DFT results

formula; symmetry; system; functional; ⟨d(O–Al)⟩ over 2 Al neighbors of the defect O [Å]
wurtzite AlN; P63mc; O on N's site next to Ti on Al's site, charge -1, C1 symmetry; PBEsol at r²SCAN's lattice; 1.836